Calculated properties

Formula, Theory, Remark, Defect segregation energy with respect to bulk NiAl (negative = bound) [eV]
diffusion of the substitutional Zn–Ni-vacancy pair along the Σ3 (111)[11̄0] STGB of CsCl-type NiAl, RPBE, not checked against measurements, -0.65